La2Cu2Ga(100) [Immm, #71], film thickness 8.6 Å | DFT-HSE06 | WF 3.0 eV
Pt6Ga8Si(0001) [R-3, #148], film thickness 10.5 Å | DFT-PBEsol | WF 4.2 eV
Ir2CoZn(100) [I-4m2, #119], film thickness 5.5 Å | HSE12s (remark: doubtful) | WF 4.7 eV
Ba3Ga2Ge2(010) [Immm, #71], film thickness 7.5 Å | HSEsol | WF 3.2 eV